(100) silicon substrate, originally bare with buckled dimers in a p(2×2) pattern, that has taken up 10.2 × 10¹⁴ F atoms cm⁻², recoil ejection of SiF2 from the surface, T = 0 K, supercell area 1.18 nm², one trajectory following a 5.413 eV outward normal recoil of the whole SiF2 species, with its Si atom 1.49 Å deeper than the topmost atom and 2 Si–Si bonds to the surface | r2SCAN molecular dynamics | outward normal displacement Δz of SiF2 at 244.73 fs: 3.52 Å